When gaseous SnMe2(iPr) (name: isopropyldimethyltin) is calculated with G0W0@ωB97X-D3(BJ)//ωB97X-D3(BJ) (remark: not checked against measurements), the ionisation energy of occupied level 1, counted from the highest, degenerate levels grouped is 7.4 eV, the ionisation energy of occupied level 2, counted from the highest, degenerate levels grouped is 9.1 eV, the ionisation energy of occupied level 3, counted from the highest, degenerate levels grouped is 9.4 eV, the ionisation energy of occupied level 4, counted from the highest, degenerate levels grouped is 9.8 eV, the ionisation energy of occupied level 5, counted from the highest, degenerate levels grouped is 10.1 eV and the ionisation energy of occupied level 6, counted from the highest, degenerate levels grouped is 12.1 eV.
When gaseous Pt(MeCp)Me2(NH2) (name: amidodimethyl(methylcyclopentadienyl)platinum) is calculated with G0W0@ωB97X-D3(BJ)//ωB97X-D3(BJ) (remark: not checked against measurements), the ionisation energy of occupied level 1, counted from the highest, degenerate levels grouped is 8.1 eV, the ionisation energy of occupied level 2, counted from the highest, degenerate levels grouped is 8.4 eV, the ionisation energy of occupied level 3, counted from the highest, degenerate levels grouped is 9.6 eV, the ionisation energy of occupied level 4, counted from the highest, degenerate levels grouped is 10.1 eV, the ionisation energy of occupied level 5, counted from the highest, degenerate levels grouped is 10.2 eV and the ionisation energy of occupied level 6, counted from the highest, degenerate levels grouped is 11.2 eV.